DFT results

formula	space group	system	theory	dominant Raman peak position (80–400 cm⁻¹ window) [1/cm]	absolute Raman efficiency of the dominant line in the 80–400 cm⁻¹ window [10⁻⁹ per cm and steradian]	total Raman efficiency S_tot in the 80–400 cm⁻¹ window without LO lines [10⁻⁹ per cm and steradian]	peak area of the strongest Raman mode in the 80–400 cm⁻¹ region normalized to the area of the entire spectrum [%]	highest Γ-point phonon frequency without LO–TO splitting [1/cm]
Li2Th(CN2)3	P6322	window: 80 400	DFT (PBEsol)	264	384.9	889.5	29	2207